Calculated properties

intermetallic Ca3Ni2Ga4 in C2/m, #12
functional: PET-OMat-S (machine-learned potential)
remark: without LO-TO splitting
highest optical phonon frequency at Γ: 238 cm⁻¹

intermetallic Sc2ZnAl in P4/mmm, #123
functional: DFT (PBEsol)
remark: without LO-TO splitting
highest optical phonon frequency at Γ: 279 cm⁻¹

calcium aluminum germanide (Ca3Al2Ge4) in C2/m, #12
functional: DFT (PBEsol)
remark: without LO-TO splitting
highest optical phonon frequency at Γ: 318 cm⁻¹

Ni2AgAl3 in P3m1
functional: DFT (PBEsol)
remark: without LO-TO splitting
highest optical phonon frequency at Γ: 374 cm⁻¹

Pd5SnTe2 in I4/mmm
functional: rVV10
remark: without LO-TO splitting
highest optical phonon frequency at Γ: 197 cm⁻¹

intermetallic Y3Cu2 in Cmmm, #65
functional: MACE-MPA-0 (machine-learned potential)
remark: without LO-TO splitting
highest optical phonon frequency at Γ: 143 cm⁻¹

iridium palladium germanide (IrPdGe2) in Pmn21, #31
functional: DFT (PBEsol)
remark: without LO-TO splitting
highest optical phonon frequency at Γ: 267 cm⁻¹

RhCu2Al3 in P-3m1
functional: DFT (PBEsol)
remark: without LO-TO splitting
highest optical phonon frequency at Γ: 320 cm⁻¹